| Crystal | Space group | Functional | Wire-grid PER at 248 nm [dB] | WGP transmittance at 248 nm [%] |
|---|---|---|---|---|
| PbBi4Ta2O11Te | Ima2 | Meep, on r²SCAN with the gap of HSE06 | 43.8 | 42 |